{"formula": "amorphous InGaZnO4 of low density (4.75 g/cm³)", "case": "In atom (bonded to 5 O; 2.51 Å from the defect) at interstitial H (charge -1; as a hydroxyl; nearest metals Ga at 2.4 Å, In at 2.5 Å, Zn at 2.7 Å, In at 2.9 Å and In at 3.0 Å)", "xc": "HSE06 on r2SCAN geometries", "remark": "such values missed their lab check, which had only other elements; a learned potential made the glass; metals trap two of the electrons, and in HSE06 such forms are almost never as stable as charge +1", "quadrupole coupling C_Q of ¹¹⁵In [MHz]": -181}